DFT results

r²SCAN run on hexagonal InGaO3 finished: mass density = 6.69 g/cm^3, energy above the convex hull of competing phases = -2 meV per atom, crystal binding energy relative to isolated atoms = 4.69 eV/atom